First-principles data

- oxidation of the silicon model compound SiH(SiH₃)F–H at the Si–H bond with HO₂⁻ in water, with 3 extra water molecules treated explicitly, 1 mol L⁻¹ etchant, oxidation via a multistep mechanism: LC-ωPBE-D3(BJ)/SMD//B3LYP-D4 (remark: this method missed its lab check) ΔG_IM relative to the sum of the isolated reactants (adduct intermediate, T = 25 °C) -29.5 kJ/mol, Gibbs energy at 25 °C of the second activated complex (formation of H–O, scission of Si–H and O–O, transfer of hydrogen) taking the separated reactants as zero 60.9 kJ/mol, Gibbs free energy change from the separated reactants to the product complex at 25 °C -452.8 kJ/mol
- wet-etch step in which NH₃ in water breaks the Ti-O bond of the TiO₂ cluster model Ti(OH)₃-OTi(OH)₃, 3 additional explicit H₂O, etchant at 1 mol L⁻¹, path starting with binding of the new group at the metal center: ωB97M-V/C-PCM//B3LYP-D4 (remark: this method missed its lab check; includes the metal's uptake of water; the metal may hold too few waters; forms with a further bridge, which can be much lower, were left out) Gibbs free energy of the intermediate (bond intact, new non-water ligand on the metal) relative to the separated reactants at 25 °C -1.8 kJ/mol, ΔG(isolated reactants → transition state 2) for cleavage of the Ti–O bond at 25 °C 28.6 kJ/mol, Gibbs free energy change from the separated reactants to the product complex at 25 °C 27.9 kJ/mol